{"formula": "AuRb5O2", "sg": "Cmcm, orthorhombic", "xc": "r²SCAN+rVV10", "computed least direct gap with spin-orbit coupling [eV]": 0.79}
{"formula": "HoRb3Sb2Te6", "sg": "C2/m, monoclinic", "xc": "HSE06", "remark": "4f levels left out", "computed least direct gap [eV]": 1.96, "computed band gap with spin-orbit coupling [eV]": 1.71, "computed least direct gap with spin-orbit coupling [eV]": 1.84}